Simulation summary

- C in place of one Si atom 0.3 Å below the Ni/Si-terminated NiSi(111) surface, axes b < a < c: r2SCAN+rVV10 on rescaled rev-vdW-DF2 geometries (remark: the same calculation in rev-vdW-DF2 missed its lab check on pure metals) E_sub (C from CH4(g) − 2 H2(g), Si to Si(s)) 3.81 eV, energy of segregation from the corresponding site 4.9 Å deep to this site (negative if favorable) -0.70 eV
- Si_Ti in Ti(0001) (site depth 4.5 Å): r2SCAN+rVV10 on rescaled rev-vdW-DF2 geometries (remark: the same calculation in rev-vdW-DF2 missed its lab check on pure metals; magnetic, but relaxed without spin) formation energy of substitutional Si on the Ti site (referenced to the elemental solids) -1.79 eV
- P in place of one Si atom in the top plane of the Si/Ti-terminated C54-TiSi2(131) surface, axes a < b < c: rev-vdW-DF2 (remark: this method missed its lab check on pure metals) substitutional impurity formation energy (μ_P set by gaseous PH3 minus 3/2 H2, μ_Si by bulk solid Si) -1.20 eV, energy of segregation from the corresponding site 4.6 Å deep to this site (negative if favorable) -0.42 eV
- F substituting for one Si atom at a depth of 2.3 Å in Mo/Si-terminated tetragonal MoSi2(110): r2SCAN+rVV10 on rescaled rev-vdW-DF2 geometries (remark: the same calculation in rev-vdW-DF2 missed its lab check on pure metals) formation energy of substitutional F on the Si site relative to HF(g) − 1/2 H2(g) and Si(s) 3.46 eV, energy of segregation from the corresponding site 4.5 Å deep to this site (negative if favorable) 0.00 eV
- Br_Ir in Ir(100) (site depth 3.8 Å): BEEF-vdW on rescaled rev-vdW-DF2 geometries (remark: the same calculation in rev-vdW-DF2 missed its lab check on pure metals; the real surface reconstructs, unlike this one) formation energy of substitutional Br on the Ir site relative to HBr(g) − 1/2 H2(g) and Ir(s) 4.91 eV
- bromine incorporated at one Al lattice site 2.3 Å beneath the Al-terminated (001) surface of CuAl2 (θ), bromine relaxes away from the ideal site: rev-vdW-DF2 (remark: this method missed its lab check on pure metals; metastable, as a structure with a displaced host atom lies over 1 eV lower) formation energy of substitutional Br on the Al site relative to HBr(g) − 1/2 H2(g) and Al(s) 2.10 eV, energy of segregation from the corresponding site 4.7 Å deep to this site (negative if favorable) 0.30 eV
- substitutional Ag atom in the topmost atomic layer of the stepped Ru(10-15) surface: RPBE on rescaled rev-vdW-DF2 geometries (remark: the same calculation in rev-vdW-DF2 missed its lab check on pure metals) formation energy of substitutional Ag on the Ru site (referenced to the elemental solids) -0.29 eV, energy of segregation from the corresponding site 3.9 Å deep to this site (negative if favorable) -2.04 eV
- P_Pt in Pt(111) (site depth 4.6 Å): BEEF-vdW on rescaled rev-vdW-DF2 geometries (remark: the same calculation in rev-vdW-DF2 missed its lab check on pure metals) substitutional impurity formation energy (μ_P set by gaseous PH3 minus 3/2 H2, μ_Pt by bulk solid Pt) -0.33 eV
- W in place of one Al atom in the top plane of the Al/Ni-terminated NiAl(110) surface: RPBE on rescaled rev-vdW-DF2 geometries (remark: the same calculation in rev-vdW-DF2 missed its lab check on pure metals) formation energy of substitutional W on the Al site (referenced to the elemental solids) 2.59 eV, energy of segregation from the corresponding site 4.2 Å deep to this site (negative if favorable) 0.28 eV
- S-doped Nb(110) (one substitutional S in the topmost layer), sulfur relaxes away from the ideal site: RPBE on rescaled rev-vdW-DF2 geometries (remark: the same calculation in rev-vdW-DF2 missed its lab check on pure metals) substitution energy ΔE_sub (S reservoir: H2S gas minus H2, Nb reservoir: solid Nb) -1.58 eV, energy of segregation from the corresponding site 4.6 Å deep to this site (negative if favorable) -1.66 eV
- W_Si in δ-Ni2Si(100) (Ni termination, depth 3.5 Å), axis convention b < a < c: RPBE on rescaled rev-vdW-DF2 geometries (remark: the same calculation in rev-vdW-DF2 missed its lab check on pure metals; the clean slab may be magnetic; metastable, as a structure with a displaced host atom lies lower) formation energy of substitutional W on the Si site (referenced to the elemental solids) 2.67 eV
- Ru at an Pd site in a-Pd80Si20, site-averaged: r2SCAN meta-GGA (remark: not checked against measurements; a learned potential made the glass) energy of substitution with Ru and Pd chemical potentials taken from the bulk elements 1.23 eV
- Cl_Cu in Cu(100) (site depth 1.8 Å): rev-vdW-DF2 (remark: this method missed its lab check on pure metals; metastable, as the impurity lies over 1 eV lower away from the site) formation energy of substitutional Cl on the Cu site relative to HCl(g) − 1/2 H2(g) and Cu(s) 2.17 eV, energy of segregation from the corresponding site 5.4 Å deep to this site (negative if favorable) 0.08 eV
- H_W in W(110) (site depth 2.2 Å), H sits at the side of the vacancy, whose formation is included: rev-vdW-DF2 (remark: this method missed its lab check on pure metals) substitution energy (H taken from gaseous ½ H2, W returned to solid W) 2.89 eV, energy of segregation from the corresponding site 4.4 Å deep to this site (negative if favorable) -0.12 eV
- chlorine incorporated at one Si lattice site 4.5 Å beneath the CoSi2(111) surface (Si-terminated): RPBE on rescaled rev-vdW-DF2 geometries (remark: the same calculation in rev-vdW-DF2 missed its lab check on pure metals; the thin clean slab is slightly more stable with its upper planes slid) formation energy of substitutional Cl on the Si site relative to HCl(g) − 1/2 H2(g) and Si(s) 3.60 eV, energy of segregation from the corresponding site 6.1 Å deep to this site (negative if favorable) -0.02 eV
- boron substituted for one silicon atom 4.2 Å beneath the silicon-terminated (011) surface of RhSi with the MnP-type structure, axis convention b < a < c: RPBE on rescaled rev-vdW-DF2 geometries (remark: the same calculation in rev-vdW-DF2 missed its lab check on pure metals) substitutional impurity formation energy (μ_B set by gaseous BH3 minus 3/2 H2, μ_Si by bulk solid Si) 1.07 eV